First-principles data

hybrid DFT (HSE06) run on hexagonal lanthanum oxide (P-3m1, trigonal), Co on the La site, charge +3, spin 5/2, about Cs symmetry, nucleus: La with 7 O at 2.34 to 2.72 Å, 3.99 Å from the atom with the most spin, mean of 2 alike (remark: hardly checked against measurements for such a metal; a lower, rearranged state exists; the isotropic part lacks core polarization) finished: ¹³⁹La isotropic hyperfine coupling constant = 3.48 MHz, ¹³⁹La dipolar hyperfine term A_dip (A∥ = A_iso + 2A_dip) = 1.02 MHz